Simulation summary

Th3IrC (space group Cmcm) / DFT-r2SCAN / ΔHf -0.58 eV/atom
NaMg2As2H (space group P4mm) / DFT-PBE / ΔHf -0.39 eV/atom
guanajuatite (bismuth triselenide) / r2SCAN+rVV10 / ΔHf -0.43 eV/atom [observed: Bi2Se3 (R-3m): formation enthalpy -33.45 kcal/mol (298 K, thermochemical measurement)]
MgGa2Te2 (space group R-3m) / rev-vdW-DF2 / ΔHf -0.32 eV/atom
delta-aluminum oxide hydroxide (space group #31) / DFT-HSE06 / ΔHf -2.36 eV/atom [observed: AlO(OH) (boehmite, Cmcm): formation enthalpy -2.566 eV/atom (298.15 K)]
As1 Li1 Nb1 Si1 (space group #129) / DFT-r2SCAN / ΔHf -0.63 eV/atom
NiAs-type CuSn / DFT-PBEsol / ΔHf -0.05 eV/atom
Li1 S2 Sb1 (space group #15) / r2SCAN+rVV10 / ΔHf -0.78 eV/atom
Tl2MnVI6 (space group Fm-3m) / r2SCAN+rVV10 / ΔHf -0.67 eV/atom
Ag3 Al8 Cu1 (space group #123) / r2SCAN+rVV10 / ΔHf -0.03 eV/atom
Se5 Y6 (space group #12) / DFT-PBEsol / ΔHf -1.69 eV/atom
Cd1 Si1 Te4 Tl2 (space group #121) / DFT-PBEsol / ΔHf -0.24 eV/atom
Ge1 Mg1 Th1 (space group #62) / DFT-r2SCAN / ΔHf -0.55 eV/atom
rock salt niobium(IV) carbide / DFT-PBE / ΔHf -0.54 eV/atom [observed: formation enthalpy -138.9 kJ/mol (298 K)]
Al1 B2 Ti2 (space group #166) / r2SCAN+rVV10 / ΔHf -0.79 eV/atom
Pd3CuH2 (space group P-4m2) / DFT-r2SCAN / ΔHf -0.11 eV/atom
Cu1 K1 P3 (space group #69) / r2SCAN+rVV10 / ΔHf -0.22 eV/atom
Cd3 I3 P1 (space group #6) / r2SCAN+rVV10 / ΔHf -0.50 eV/atom
O3 Sn2 Sr3 Te3 (space group #160) / DFT-r2SCAN / ΔHf -1.85 eV/atom
Mg1 Sb2 Se4 (space group #227) / r2SCAN+rVV10 / ΔHf -0.53 eV/atom
Ba2 F6 Zn1 (space group #225) / DFT-HSE06 / ΔHf -3.44 eV/atom
Br6 La1 Na1 Sr1 (space group #143) / DFT-r2SCAN / ΔHf -2.23 eV/atom
CaCd3 (space group P63/mmc) / DFT-r2SCAN / ΔHf -0.28 eV/atom [observed: CaCd3 (phase not stated): formation enthalpy -30 kcal/mol (298 K)]
N12 Na2 Zn1 (space group #12) / DFT-r2SCAN / ΔHf 0.14 eV/atom